Calculated properties

[PET-OMat-S (machine-learned potential)] MgVN2 in No. 194: B_0 = 217 GPa
[DFT-HSE06] TaW5 in No. 12: B_0 = 308 GPa
[rVV10] InB2P3 in No. 176: B_0 = 58 GPa
[GFN1-xTB (tight binding)] In3Ga4AlN8 in No. 6: B_0 = 89 GPa
[DFT-PBEsol] Zr2Sn in No. 194: B_0 = 117 GPa
[PET-OMat-S (machine-learned potential)] NbCr2InB4 in No. 47: B_0 = 168 GPa
[DFT-r2SCAN] CsUF6 in No. 148 (remark: doubtful): B_0 = 14 GPa
[PET-OMat-S (machine-learned potential)] BaZn2Si in Pmmn: B_0 = 43 GPa
[DFT-PBEsol] Fe3Pd2Ni in No. 74: B_0 = 202 GPa
[AM05] ScTa3 in Fm-3m: B_0 = 163 GPa
[SevenNet-0 (machine-learned potential)] W2Mn3Co in No. 166: B_0 = 269 GPa
[HISS] Ta2CrCo in No. 123: B_0 = 248 GPa
[PET-OMat-S (machine-learned potential)] CsVCl6 in No. 216: B_0 = 5 GPa
[BLYP+D3(BJ)] Rb2NaP in No. 194: B_0 = 18 GPa
[DFT-HSE06] RbKLi2Cd2Te4 in No. 21: B_0 = 19 GPa
[SevenNet-l3i5 (machine-learned potential)] Sc2AlNbO7 in No. 12, C2/m configuration, 100% heteroatomic pairs: B_0 = 123 GPa